{"compound": "ScCoSb", "space_group": "F-43m", "method": "r2SCAN", "electrons per atom (filled shells, Sc 3d)": 1.9, "band centre from the Fermi level (filled shells, Sc 3d) [eV]": -1.83, "electrons per atom (filled shells, Co 3d)": 8.0, "band centre from the Fermi level (filled shells, Co 3d) [eV]": -1.49, "electrons per atom (filled shells, Sb 5s)": 1.6, "band centre from the Fermi level (filled shells, Sb 5s) [eV]": -9.89}
{"compound": "tetragonal ZrPdGa2", "space_group": "No. 123", "method": "r2SCAN", "electrons per atom (filled shells, Ga 4p)": 2.1, "band centre from the Fermi level (filled shells, Ga 4p) [eV]": -3.30}
{"compound": "cubic SiO2", "space_group": "No. 230", "method": "r2SCAN", "electrons per atom (filled shells, Si 3p)": 0.9, "band centre from the valence band top (filled shells, Si 3p) [eV]": -4.45, "electrons per atom (filled shells, O 2p)": 5.2, "band centre from the valence band top (filled shells, O 2p) [eV]": -2.57}
{"compound": "tetragonal ZrIn5", "space_group": "No. 123", "method": "r2SCAN", "electrons per atom (filled shells, Zr 4d)": 3.2, "band centre from the Fermi level (filled shells, Zr 4d) [eV]": -1.70, "electrons per atom (filled shells, In 5s)": 1.2, "band centre from the Fermi level (filled shells, In 5s) [eV]": -4.93, "electrons per atom (filled shells, In 5p)": 1.8, "band centre from the Fermi level (filled shells, In 5p) [eV]": -3.45}